Calculated properties

formula; system; functional; remark; result
the reaction TiI* + H* → Ti* + HI* on N/Ti-terminated TiN(100); -; harmonic transition-state theory on rev-vdW-DF2; "this method missed its lab check on barriers; no saddle, and the path may rise further"; "base-10 logarithm of the per-site forward rate constant in s⁻¹ at 200 °C and unit coverages -9.6; base-10 logarithm of the per-site forward rate constant in s⁻¹ at 300 °C and unit coverages -5.5; base-10 logarithm of the per-site forward rate constant in s⁻¹ at 400 °C and unit coverages -2.7"
SiH2CH3* → CH3* + SiH2* on TiSi(210) (Si-term., b < c < a); -; harmonic transition-state theory on rev-vdW-DF2; this method missed its lab check on barriers; "log10(kf/s⁻¹) at 200 °C -0.2; log10(kf/s⁻¹) at 300 °C 2.1; log10(kf/s⁻¹) at 400 °C 3.7; log10 of the reverse rate coefficient in s⁻¹ per surface site at 300 °C, for unit coverages of the reacting species 7.6"
reaction cymene* → cyclo[C(C(CH3)2)CHCHC(CH3)CHCH]* + H* on Ru(10-11); cymene: p-cymene; harmonic transition-state theory on r²SCAN+rVV10//rev-vdW-DF2; the same calculation in rev-vdW-DF2 missed its lab check on barriers; "log10(kf/s⁻¹) at 200 °C 13.0; log10(kf/s⁻¹) at 300 °C 12.9; log10(kf/s⁻¹) at 400 °C 12.9; log10 of the reverse rate coefficient in s⁻¹ per surface site at 300 °C, for unit coverages of the reacting species 6.7; log10 of the fraction of gas-phase collisions with the surface that lead to reaction at 300 °C 0.0"
the reaction SiF(CH3)3* → Si(CH3)3* + F* on Mo(110); -; harmonic transition-state theory on r²SCAN+rVV10//rev-vdW-DF2; the same calculation in rev-vdW-DF2 missed its lab check on barriers; "log10(kf/s⁻¹) at 200 °C 5.4; log10(kf/s⁻¹) at 300 °C 6.3; log10(kf/s⁻¹) at 400 °C 7.0; log10 of the reverse rate coefficient in s⁻¹ per surface site at 300 °C, for unit coverages of the reacting species 1.5; log10 of the fraction of gas-phase collisions with the surface that lead to reaction at 300 °C -3.8"
the reaction MoF* + H* → Mo* + HF* on Si-terminated hexagonal MoSi2(10-11); -; harmonic transition-state theory on RPBE//rev-vdW-DF2; "the saddle is only one stage's, and another may be higher; DFT didn't follow the whole path"; "base-10 logarithm of the per-site forward rate constant in s⁻¹ at 200 °C and unit coverages -7.4; base-10 logarithm of the per-site forward rate constant in s⁻¹ at 300 °C and unit coverages -3.5; base-10 logarithm of the per-site forward rate constant in s⁻¹ at 400 °C and unit coverages -0.8; log10 of the reverse rate coefficient in s⁻¹ per surface site at 300 °C, for unit coverages of the reacting species 12.4"
elementary step SiH2Cl* + * → SiH2* + Cl* on Rh(211); -; harmonic transition-state theory on rev-vdW-DF2; "this method missed its lab check on barriers; a bond is so stretched that an adsorbate may be little more than its pieces"; "log10(kf/s⁻¹) at 200 °C 11.9; log10(kf/s⁻¹) at 300 °C 12.0; log10(kf/s⁻¹) at 400 °C 12.0"
TaI5 + AlH2 → TaI4 + AlH2I reaction with all species adsorbed on Al-terminated Al3Ta(110); -; harmonic transition-state theory on RPBE//rev-vdW-DF2; "a lower minimum lies just before the saddle; further bonds break past the saddle"; "base-10 logarithm of the per-site forward rate constant in s⁻¹ at 200 °C and unit coverages 10.6; base-10 logarithm of the per-site forward rate constant in s⁻¹ at 300 °C and unit coverages 10.9; base-10 logarithm of the per-site forward rate constant in s⁻¹ at 400 °C and unit coverages 11.1"
elementary step CH3N(C)CH2CNCH* + * → CH3N(C)CH2CNC* + H* on Ni(111); -; harmonic transition-state theory on r²SCAN+rVV10//rev-vdW-DF2; the same calculation in rev-vdW-DF2 missed its lab check on barriers; "log10(kf/s⁻¹) at 200 °C 8.7; log10(kf/s⁻¹) at 300 °C 9.5; log10(kf/s⁻¹) at 400 °C 10.0; log10 of the reverse rate coefficient in s⁻¹ per surface site at 300 °C, for unit coverages of the reacting species 7.3"
the reaction COH* → OH* + C* on Si-terminated C49-TiSi2(021) (axes a < c < b); -; harmonic transition-state theory on RPBE//rev-vdW-DF2; -; "log10(kf/s⁻¹) at 200 °C 8.9; log10(kf/s⁻¹) at 300 °C 9.5; log10(kf/s⁻¹) at 400 °C 9.9; log10 of the reverse rate coefficient in s⁻¹ per surface site at 300 °C, for unit coverages of the reacting species -5.1"
cleavage of fluorine from surface-bound SiH3F, with SiH3 and F both staying adsorbed, on NbSi2(10-12) terminated by silicon; -; harmonic transition-state theory on RPBE//rev-vdW-DF2; -; "log10(kf/s⁻¹) at 200 °C 6.3; log10(kf/s⁻¹) at 300 °C 7.4; log10(kf/s⁻¹) at 400 °C 8.2; log10 of the reverse rate coefficient in s⁻¹ per surface site at 300 °C, for unit coverages of the reacting species 6.9; log10 of the fraction of gas-phase collisions with the surface that lead to reaction at 300 °C -6.6"
the reaction Ir(CH2CHCH2)(CO)3* → Ir(CO)3* + CH2CHCH2* on Si-terminated IrSi(011) (axes b < a < c); -; harmonic transition-state theory on rev-vdW-DF2; this method missed its lab check on barriers; "log10(kf/s⁻¹) at 200 °C 10.6; log10(kf/s⁻¹) at 300 °C 11.1; log10(kf/s⁻¹) at 400 °C 11.5; log10 of the reverse rate coefficient in s⁻¹ per surface site at 300 °C, for unit coverages of the reacting species 1.6; log10 of the fraction of gas-phase collisions with the surface that lead to reaction at 300 °C 0.0"
the reaction cyclo[CH(Si)CHCHCHCH]* → (Cp)* + Si* on Si-terminated CoSi2(111); -; harmonic transition-state theory on optB88-vdW//rev-vdW-DF2; the same calculation in rev-vdW-DF2 missed its lab check on barriers; "log10(kf/s⁻¹) at 200 °C 7.4; log10(kf/s⁻¹) at 300 °C 8.3; log10(kf/s⁻¹) at 400 °C 9.0; log10 of the reverse rate coefficient in s⁻¹ per surface site at 300 °C, for unit coverages of the reacting species 11.1"
dissociation of adsorbed HN(CH3)2 into adsorbed N(CH3)2 and H on Mo/N-terminated β-Mo2N(001); -; harmonic transition-state theory on optB88-vdW//rev-vdW-DF2; the same calculation in rev-vdW-DF2 missed its lab check on barriers; "log10(kf/s⁻¹) at 200 °C 4.2; log10(kf/s⁻¹) at 300 °C 5.8; log10(kf/s⁻¹) at 400 °C 6.9; log10 of the reverse rate coefficient in s⁻¹ per surface site at 300 °C, for unit coverages of the reacting species 4.1; log10 of the fraction of gas-phase collisions with the surface that lead to reaction at 300 °C 0.0"
decomposition of adsorbed Rh(C2H4)2 to adsorbed Rh(C2H4) and adsorbed C2H4 on Al/Rh-terminated RhAl(110); -; harmonic transition-state theory on rev-vdW-DF2; this method missed its lab check on barriers; "log10(kf/s⁻¹) at 200 °C 1.9; log10(kf/s⁻¹) at 300 °C 3.7; log10(kf/s⁻¹) at 400 °C 5.0; log10 of the reverse rate coefficient in s⁻¹ per surface site at 300 °C, for unit coverages of the reacting species 3.3"
bond scission of adsorbed Al(CH3)2Cl2 that gives Al(CH3)Cl2* and CH3* on the Al-terminated (110) surface of Al3Ti; -; harmonic transition-state theory on r²SCAN+rVV10//rev-vdW-DF2; the same calculation in rev-vdW-DF2 missed its lab check on barriers; "log10(kf/s⁻¹) at 200 °C 1.5; log10(kf/s⁻¹) at 300 °C 3.5; log10(kf/s⁻¹) at 400 °C 5.0; log10 of the reverse rate coefficient in s⁻¹ per surface site at 300 °C, for unit coverages of the reacting species -0.2"
reaction chain-C6* → CCCCC* + C* on Si-terminated PtSi(011) (axes b < a < c); chain-C6: a chain of bare carbon atoms; harmonic transition-state theory on optB88-vdW//rev-vdW-DF2; the same calculation in rev-vdW-DF2 missed its lab check on barriers; "log10(kf/s⁻¹) at 200 °C -15.6; log10(kf/s⁻¹) at 300 °C -10.8; log10(kf/s⁻¹) at 400 °C -7.4; log10 of the reverse rate coefficient in s⁻¹ per surface site at 300 °C, for unit coverages of the reacting species 5.5"
N(CH3)2* → CH3NCH2* + H* on Hf/N-terminated HfN(100); -; harmonic transition-state theory on rev-vdW-DF2; "this method missed its lab check on barriers; the program warned about an electronic state; the barrier may be too low, as DFT didn't follow the whole path"; "log10(kf/s⁻¹) at 200 °C 4.2; log10(kf/s⁻¹) at 300 °C 5.6; log10(kf/s⁻¹) at 400 °C 6.5; log10 of the reverse rate coefficient in s⁻¹ per surface site at 300 °C, for unit coverages of the reacting species 6.5"
the reaction Rh(CH2CHCH2)2* → Rh(CH2CHCH2)* + CH2CHCH2* on Si-terminated MnP-type RhSi(011) (axes b < a < c); -; harmonic transition-state theory on RPBE//rev-vdW-DF2; -; "log10(kf/s⁻¹) at 200 °C 10.0; log10(kf/s⁻¹) at 300 °C 10.7; log10(kf/s⁻¹) at 400 °C 11.1; log10 of the reverse rate coefficient in s⁻¹ per surface site at 300 °C, for unit coverages of the reacting species 2.5"
the reaction SiClCH2CHCH2* → CH2CHCH2* + SiCl* on Ni-terminated δ-Ni2Si(100) (axes b < a < c); -; harmonic transition-state theory on r²SCAN+rVV10//rev-vdW-DF2; "the same calculation in rev-vdW-DF2 missed its lab check on barriers; the surface itself rearranges"; "log10(kf/s⁻¹) at 200 °C 5.3; log10(kf/s⁻¹) at 300 °C 6.7; log10(kf/s⁻¹) at 400 °C 7.7; log10 of the reverse rate coefficient in s⁻¹ per surface site at 300 °C, for unit coverages of the reacting species 7.8"
cleavage of hydrogen from surface-bound HCO, with CO and H both staying adsorbed, on NiSi2(111) terminated by silicon; -; harmonic transition-state theory on rev-vdW-DF2; this method missed its lab check on barriers; "log10(kf/s⁻¹) at 200 °C 6.2; log10(kf/s⁻¹) at 300 °C 7.8; log10(kf/s⁻¹) at 400 °C 8.8; log10 of the reverse rate coefficient in s⁻¹ per surface site at 300 °C, for unit coverages of the reacting species 9.7"
the reaction AlH(CH3)2Cl* → AlH(CH3)2* + Cl* on Al-terminated θ-CuAl2(001); -; harmonic transition-state theory on r²SCAN+rVV10//rev-vdW-DF2; "the same calculation in rev-vdW-DF2 missed its lab check on barriers; an adsorbate has partly split"; "log10(kf/s⁻¹) at 200 °C 11.0; log10(kf/s⁻¹) at 300 °C 11.3; log10(kf/s⁻¹) at 400 °C 11.4"
the reaction Al(N(CH3)2)3F* → Al(N(CH3)2)2F* + N(CH3)2* on Al-terminated γ-TiAl(110); -; harmonic transition-state theory on RPBE//rev-vdW-DF2; -; "log10(kf/s⁻¹) at 200 °C 8.5; log10(kf/s⁻¹) at 300 °C 9.3; log10(kf/s⁻¹) at 400 °C 9.9; log10 of the reverse rate coefficient in s⁻¹ per surface site at 300 °C, for unit coverages of the reacting species 1.8"
elementary step H2* + F* → HF* + H* on Ti5Si3(0001) with mixed Si/Ti termination; -; harmonic transition-state theory on RPBE//rev-vdW-DF2; "the program warned about an electronic state; its magnetic state may differ from rev-vdW-DF2's; a much lower path may exist"; "base-10 logarithm of the per-site forward rate constant in s⁻¹ at 200 °C and unit coverages -13.9; base-10 logarithm of the per-site forward rate constant in s⁻¹ at 300 °C and unit coverages -9.3; base-10 logarithm of the per-site forward rate constant in s⁻¹ at 400 °C and unit coverages -6.1; log10 of the reverse rate coefficient in s⁻¹ per surface site at 300 °C, for unit coverages of the reacting species -1.6"
the reaction Ir(cyclo[CCHCHCHCH])(CO)2* → Ir(CO)2* + cyclo[CCHCHCHCH]* on Ir(111); -; harmonic transition-state theory on optB88-vdW//rev-vdW-DF2; the same calculation in rev-vdW-DF2 missed its lab check on barriers; "log10(kf/s⁻¹) at 200 °C 5.7; log10(kf/s⁻¹) at 300 °C 7.1; log10(kf/s⁻¹) at 400 °C 8.1; log10 of the reverse rate coefficient in s⁻¹ per surface site at 300 °C, for unit coverages of the reacting species 12.8"